Simulation summary

* BiHgO2Cl in C2/m: r²SCAN+D4 density 7.36 g/cc, energy relative to competing phases 42 meV per atom
* Mg$_6$GeTe$_8$ in Imm2: r²SCAN+rVV10 density 4.09 g/cc, energy relative to competing phases 95 meV per atom, cohesive energy E$_c$ 3.08 eV/atom
* ZnAl2GeAs4 in I-4: r²SCAN+rVV10 density 4.54 g/cc, energy relative to competing phases 16 meV per atom, cohesive energy E$_c$ 3.58 eV/atom
* Mg2GeSe4 in Pnma: DFT (r2SCAN) density 4.33 g/cc, energy relative to competing phases -14 meV per atom, cohesive energy E$_c$ 3.48 eV/atom
* magnesium zinc telluride (MgZnTe$_2$) in I$\bar{4}$2d: DFT (r2SCAN) density 4.58 g/cc, energy relative to competing phases 14 meV per atom, cohesive energy E$_c$ 2.73 eV/atom
* Cs$_2$LiSiSe in P$\bar{4}$2m: r²SCAN+rVV10 density 3.83 g/cc, energy relative to competing phases 58 meV per atom, cohesive energy E$_c$ 3.00 eV/atom
* cobalt beryllium silicide (Co$_2$BeSi) in Fm$\bar{3}$m: DFT (r2SCAN) density 6.85 g/cc, energy relative to competing phases -53 meV per atom, cohesive energy E$_c$ 4.98 eV/atom, DOS(E$_F$) 0.28 per eV per atom
* YbNiInGa intermetallic in Pnma: DFT (r2SCAN) density 9.17 g/cc, energy relative to competing phases 35 meV per atom, cohesive energy E$_c$ 3.50 eV/atom, DOS(E$_F$) 0.91 per eV per atom
* indium gallium telluride (InGa$_2$Te$_3$) in C2/m: r²SCAN+rVV10 density 5.19 g/cc, energy relative to competing phases 13 meV per atom, cohesive energy E$_c$ 3.10 eV/atom
* D023 MnPd$_3$: DFT (r2SCAN) density 10.44 g/cc, energy relative to competing phases -4 meV per atom, cohesive energy E$_c$ 4.24 eV/atom, DOS(E$_F$) 0.77 per eV per atom
* nickel chromium oxide (NiCr$_2$O$_4$) in Imma: r²SCAN+U density 5.21 g/cc, energy relative to competing phases 22 meV per atom [experiment: NiCr2O4 (spinel, Fd-3m): density 5.27 g/cm³]
* BiCu$_2$SbSe$_2$S$_2$ in Pmn2$_1$: r²SCAN+D4 density 6.28 g/cc, energy relative to competing phases 39 meV per atom
* Ti$_2$GeMo(PO$_4$)$_6$ in R3: r²SCAN+U+rVV10 density 3.19 g/cc
* tantalum ruthenium carbide (TaRu$_3$C) in Pm$\bar{3}$m: DFT (r2SCAN) density 12.63 g/cc, energy relative to competing phases 206 meV per atom, cohesive energy E$_c$ 6.97 eV/atom, DOS(E$_F$) 0.64 per eV per atom
* Na$_6$MgCd$_3$Sb$_2$O$_{12}$ in P2: DFT (r2SCAN) density 5.31 g/cc, energy relative to competing phases 11 meV per atom, cohesive energy E$_c$ 3.91 eV/atom
* α2-Ti$_3$Al: DFT (r2SCAN) density 4.28 g/cc, energy relative to competing phases -41 meV per atom, cohesive energy E$_c$ 4.71 eV/atom, DOS(E$_F$) 0.53 per eV per atom [experiment: density 4.2 g/cm³]
* Ba$_2$InAs$_2$F in P2$_1$2$_1$2$_1$: r²SCAN+rVV10 density 5.60 g/cc, cohesive energy E$_c$ 4.24 eV/atom
* tantalum aluminum germanide (TaAl$_2$Ge) in I4/mmm: DFT (r2SCAN) density 8.12 g/cc, energy relative to competing phases 151 meV per atom, cohesive energy E$_c$ 4.91 eV/atom, DOS(E$_F$) 0.34 per eV per atom
* Zr$_{24}$Au$_{10}$C$_{12}$AsP in P2$_1$/m: DFT (r2SCAN) density 9.04 g/cc, cohesive energy E$_c$ 6.42 eV/atom, DOS(E$_F$) 0.591 per eV per atom
* ZrO2 in P-62m: DFT (r2SCAN) density 6.83 g/cc, cohesive energy E$_c$ 7.41 eV/atom [experiment: ZrO2 (P21/c): cohesive energy 7.59 eV per atom (atomization enthalpy at 298 K, from measured heats, thermochemical cycle); ZrO2 (phase not stated): density 5.89 g/cm³]
* Ti$_2$TaO$_2$N in Pm: DFT (r2SCAN) density 8.31 g/cc, cohesive energy E$_c$ 6.85 eV/atom, DOS(E$_F$) 0.097 per eV per atom
* lanthanum ruthenium rhodium hydride (LaRuRhH$_2$) in C2/c: DFT (r2SCAN) density 8.89 g/cc, energy relative to competing phases 179 meV per atom, cohesive energy E$_c$ 4.44 eV/atom, DOS(E$_F$) 0.37 per eV per atom
* iridium indium telluride (Ir$_3$In$_6$Te) in Fmm2: DFT (r2SCAN) density 11.00 g/cc, energy relative to competing phases 6 meV per atom, cohesive energy E$_c$ 4.11 eV/atom, DOS(E$_F$) 0.31 per eV per atom
* SrMgPd in Pnma: DFT (r2SCAN) density 4.84 g/cc, energy relative to competing phases -23 meV per atom, cohesive energy E$_c$ 3.07 eV/atom, DOS(E$_F$) 0.40 per eV per atom